{"compound": "Hf₂CeN₄ (001) surface", "space_group": "Cmcm", "method": "r2SCAN+rVV10", "surface energy [J/m²]": 1.8}
{"compound": "WTiCa₂O₆", "space_group": "P2₁/c", "method": "r2SCAN+U", "energy of a vacancy of O in a face [eV]": 5.03}
{"compound": "Ga₂Y₃Li", "space_group": "P4/mmm", "method": "DFT-r2SCAN", "density [g/cm³]": 4.82, "energy above competing phases [meV/atom]": 122, "cohesive energy [eV/atom]": 3.69, "states at Fermi level [per eV per atom]": 0.49}
{"compound": "TaN (tantalum nitride)", "space_group": "P6̄2m", "system": "dilute Be impurity", "method": "DFT-r2SCAN", "heat of solution of Be on N's site [eV]": 3.23, "heat of solution of Be on N's site at saturation [eV]": 3.70, "change of volume by one atom of Be on N's site [Å³]": 5.4}